{"compound": "monoclinic IrSiS", "space_group": "P21/c, No. 14", "method": "r2SCAN + spin-orbit coupling", "remark": "The undoped crystal's own electrons and holes change the coefficient by 10 μV/K or more up to 10¹⁸ per cm³ at 900 K, and the second set's often at heavier doping and lower temperature too. Those values hang on the gap, and on giving electrons and holes the same relaxation time. r2SCAN usually makes a gap too narrow. HSE06 gives these bands a gap of 1.75 eV", "thermoelectric power of the undoped crystal at 600 K with density-of-states scattering [μV/K]": 805, "thermoelectric power of the undoped crystal at 900 K with density-of-states scattering [μV/K]": 461}